Task: estimate the r2SCAN meta-GGA result for Bi1 C2 O6 Sr1 (space group C2/c).
Answer: principal component of the electric field gradient at the strontium site 4.18 ×10²¹ V/m², Sr quadrupolar asymmetry parameter ηQ 0.59, absolute value of eQV_zz/h at the strontium nucleus 30.8 MHz, maximum strontium nuclear quadrupole resonance (NQR) frequency 4.99 MHz, principal component of the electric field gradient at the bismuth site -144 ×10²¹ V/m² and Bi quadrupolar asymmetry parameter ηQ 0.05

Task: estimate the r2SCAN meta-GGA result for 155Gd Mössbauer spectroscopy of Gd1 Ir1 O6 Rb2 (space group Fm3̄m).
Answer: δ(Gd) relative to the SmPd₃ source 0.54 mm/s, Gd quadrupole interaction eQV_zz -0.13 mm/s, principal component of the electric field gradient at the gadolinium site -0.29 ×10²¹ V/m² and Gd quadrupolar asymmetry parameter ηQ 0.00

Q: What does r²SCAN+rVV10 give for Li1 Pa3 Se8 Tl4 (space group R3̄m)?
A: The selenium 4p occupation number per atom is 4.4 and the centroid of the occupied Se 4p PDOS (EF = 0) is -3.47 eV.

Q: What does r2SCAN meta-GGA give for YPd2GeSi (space group P4/nmm)?
A: The ρ × λ (worst axis) is 17.4 ×10⁻¹⁶ Ω m².

Q: What does r2SCAN meta-GGA give for In1 Mn1 S3 Y1 (space group Cmcm)?
A: The computed energy gap is 1.72 eV.

Q: What does r2SCAN meta-GGA give for Li3 Mg2 Np1 S6 (space group C2/m)?
A: The magnetic moment per atom is 0.00 μB per atom.

Q: What does r2SCAN meta-GGA give for B2 Eu1 O6 Sr2 (space group C2/m)?
A: The atomic volume is 13.3 Å³/atom.

Q: What does r2SCAN meta-GGA give for Co1 Fe1 Ti6 (space group Amm2)?
A: The ρ × λ (worst axis) is 63.4 ×10⁻¹⁶ Ω m².

Task: estimate the r²SCAN+rVV10 result for Cl8 I1 Tl5 (space group I4̄).
Answer: E_f -0.97 eV/atom

Task: estimate the r2SCAN meta-GGA result for Al3 Au5 Ca2 (space group Cmc2₁).
Answer: density of electronic states at εF 0.35 per eV per atom

Task: estimate the r2SCAN meta-GGA result for Br1 H5 Sr3 (space group Cmcm).
Answer: principal component of the electric field gradient at the bromine site -2.14 ×10²¹ V/m², Br quadrupolar asymmetry parameter ηQ 0.18, absolute value of eQV_zz/h at the bromine nucleus 16.0 MHz and maximum bromine nuclear quadrupole resonance (NQR) frequency 8.03 MHz

Task: estimate the r²SCAN+rVV10 result for Ce2 Mn1 Rb3 S6 (space group C2/m).
Answer: E_f -1.78 eV/atom

Task: estimate the HSE06 hybrid DFT result for Ba1 F1 Sn1 Te2 (space group P4/nmm).
Answer: computed Eg^SOC 0.00 eV

Task: estimate the r²SCAN+U result for As1 Li2 Ni3 O8 (space group R3̄).
Answer: effective DOS Nv (T = 300 K) 9.7e+19 cm^-3, energy separation to the next valence band of the same spin 0.00 eV and separation of the valence-band edges of the two spin channels 1.12 eV

Q: What does r2SCAN meta-GGA give for Mn6Fe7 (space group R-3m)?
A: The d(log moment)/d(log volume) is 0.79 and the bulk modulus B is 116 GPa.

Q: What does HSE06 hybrid DFT give for Mg1 Mn1 O6 Sc2 (space group R3̄)?
A: The largest absolute integrated magnetization in any Mn atomic sphere is 2.63 μ_B.

Task: estimate the r2SCAN meta-GGA result for Au4 Ge4 Y3 (space group Immm).
Answer: interband ε2 at 3 eV 19 and interband ε2 at 5 eV 7.4

Task: estimate the r2SCAN meta-GGA result for In1 Sc2 Zn1 (space group P4/mmm).
Answer: L* (CIELAB colour) 78, a* coordinate in CIELAB color space 0.00, CIE 1976 b* coordinate 4 and colour coordinate C* (CIELAB) 4

Task: estimate the r2SCAN meta-GGA result for Ag1 Ba1 Mg2 (space group Cmcm).
Answer: unscreened intraband plasma energy 3.64 eV, lowest bare plasma energy over all polarisations 2.51 eV, first (lowest) plasmon energy 8.06 eV, −ε1/ε2 at 633 nm 0.17, solar energy absorption of an opaque layer 34 % and fraction of daylight transmitted by a 10-nm-thick film 24 %

Q: What does r2SCAN meta-GGA give for Bi1 Nb1 O6 Ti1 (space group P1)?
A: The effective electron mass at 3° to the [101̄] direction is 0.76 m0, the electron effective mass at 13° from the normal to the ac plane is 2.0 m0 and the effective electron mass at 24° to the [101] direction is 28 m0.

Task: estimate the r2SCAN meta-GGA result for Ag6 P2 Sr1 (space group P4/mmm).
Answer: mean Sr Bader volume 17.8 Å³, mean Ag Bader volume 18.1 Å³ and mean P Bader volume 21.1 Å³

Task: estimate the r2SCAN meta-GGA result for Dy3Pd2Ga9 (space group Immm).
Answer: smallest gallium–gallium separation d_min 2.50 angstrom, Pd–Ga nearest-neighbor distance 2.58 angstrom, Dy–Pd nearest-neighbor distance 3.04 angstrom and Dy–Ga nearest-neighbor distance 3.05 angstrom

Task: estimate the r2SCAN meta-GGA result for Ba1 Ir2 P2 (space group I4/mmm).
Answer: Ba 5d partial density of states at the Fermi level per eV per Ba atom 0.68, Ir 5d partial density of states at the Fermi level per eV per Ir atom 0.36 and P 3p partial density of states at the Fermi level per eV per P atom 0.31

Task: estimate the r²SCAN+U result for Ce3 O8 Pu1 (space group R3̄m).
Answer: Pu–O nearest-neighbor distance 2.34 angstrom and Ce–O nearest-neighbor distance 2.35 angstrom

Task: estimate the r2SCAN meta-GGA result for Ag5 La1 Mg7 (space group Imm2).
Answer: unscreened intraband plasma energy 3.83 eV, lowest bare plasma energy over all polarisations 3.69 eV, first (lowest) plasmon energy 9.38 eV, −ε1/ε2 at 633 nm 1.2, solar energy absorption of an opaque layer 24 % and fraction of daylight transmitted by a 10-nm-thick film 35 %

Task: estimate the r2SCAN meta-GGA result for Ga1 Mn1 Ti1 (space group P6₃/mmc).
Answer: C11 238 GPa, C12 71.6 GPa, C13 35.5 GPa, C33 199 GPa and C44 48.8 GPa

Q: What does r²SCAN+rVV10 give for Ag1 Bi1 Se1 Te1 (space group P6₃mc)?
A: The electron DOS effective mass is 0.52 m0, the effective density of states for electrons at room temperature is 9.5e+18 cm^-3, the energy separation between the two lowest conduction bands is 0.00 eV, the effective mass of holes is 1.7 m0, the density of states effective mass of holes is 4.0 m0 and the effective DOS Nv (T = 300 K) is 2e+20 cm^-3.

Q: What does r2SCAN meta-GGA give for Ga1 Zn3 (space group P2₁/m)?
A: The interband ε2 at 3 eV is 15 and the interband ε2 at 5 eV is 2.1.

Task: estimate the r²SCAN+rVV10 shifted to the HSE06 gap result for C₇H₄CuN₄O₃ (space group P1̄).
Answer: computed offset of the absorption onset above the band gap 0.05 eV, absorption threshold for vertical transitions at α = 10 μm⁻¹ 5.06 eV, absorption coefficient at 589 nm from direct transitions 0.00 per μm and ideal solar cell efficiency for a 0.5 μm thick absorber with direct absorption only 8.8 %

Task: estimate the r2SCAN meta-GGA result for ordered PtGe₀.₇₅Si₀.₂₅ (space group Pm).
Answer: average imaginary part of the interband relative permittivity (800–2500 nm) 24

Task: estimate the r²SCAN shifted to the HSE06 gap + spin-orbit coupling result for cubic perovskite rubidium lead fluoride.
Answer: absorption coefficient at 589 nm from direct transitions 0.00 per μm and ideal solar cell efficiency for a 0.5 μm thick absorber with direct absorption only 6.7 %

Q: What does r2SCAN meta-GGA give for Al1 Ga1 Pd2 Sr2 (space group Ibam)?
A: The density of electronic states at εF is 0.56 per eV per atom.